We ran r2SCAN+U on the (100) surface of AlVSbO6 (P42nm) (ending in 3 O over AlVSb, from the bulk band edges) and found that its IP is 7.7 eV.
When the (0001) surface of LaSb5O12 (R-3m) (ending in half a plane of La over Sb, from the bulk band edges) is calculated with DFT-r2SCAN, the IP is 6.2 eV.